DFT results

## AlLaO<sub>x</sub>N<sub>y</sub> glass (Al:La = 73:27, O:N = 80:20)
r²SCAN results
remark: a learned potential made the glass
static dielectric constant: 13.5

## amorphous 39.1Al₂O₃·49.6ZrO₂·11.3La₂O₃
r²SCAN results
remark: a learned potential made the glass
static dielectric constant: 16.3

## In<sub>0.82</sub>Sn<sub>0.18</sub>O<sub>1.59</sub> glass
r²SCAN results
remark: a learned potential made the glass
static dielectric constant: 15.5

## As<sub>13</sub>Ge<sub>36</sub>Se<sub>28</sub>Te<sub>23</sub> glass
r²SCAN results
remark: a learned potential made the glass
static dielectric constant: 17.4

## Al<sub>0.7</sub>La<sub>0.3</sub>O<sub>1.5</sub> glass
r²SCAN results
remark: a learned potential made the glass
static dielectric constant: 14.2

## SiLaAlO<sub>x</sub>N<sub>y</sub> glass (Si:La:Al = 61:34:5, O:N = 44:56)
r²SCAN results
remark: a learned potential made the glass
static dielectric constant: 14.2

## Zn<sub>0.59</sub>Sn<sub>0.41</sub>O<sub>1.41</sub> glass
r²SCAN results
remark: a learned potential made the glass
static dielectric constant: 14.6

## Sn<sub>0.78</sub>Ge<sub>0.22</sub>O<sub>2</sub> glass
r²SCAN results
remark: a learned potential made the glass
static dielectric constant: 13.8

## amorphous In33Ga29Zn21W17 oxide
r²SCAN results
remark: a learned potential made the glass
static dielectric constant: 14.8

## amorphous 43.9Ta₂O₅·56.1HfO₂
r²SCAN results
remark: a learned potential made the glass
static dielectric constant: 16.8

## Hf<sub>0.43</sub>Al<sub>0.38</sub>Sc<sub>0.19</sub>O<sub>1.715</sub> glass
r²SCAN results
remark: a learned potential made the glass
static dielectric constant: 16.2

## amorphous Al55La45 oxide
r²SCAN results
remark: a learned potential made the glass
static dielectric constant: 16.3

## Si<sub>0.64</sub>Ba<sub>0.36</sub>O<sub>1.64</sub> glass
r²SCAN results
remark: a learned potential made the glass
static dielectric constant: 8.39

## amorphous Ge34Se43Te23
r²SCAN results
remark: a learned potential made the glass
static dielectric constant: 13.1

## amorphous Sb26As25Se49
r²SCAN results
remark: a learned potential made the glass
static dielectric constant: 21.2

## SiSrAlO<sub>x</sub>N<sub>y</sub> glass (Si:Sr:Al = 65:21:14, O:N = 60:40)
r²SCAN results
remark: a learned potential made the glass
static dielectric constant: 7.94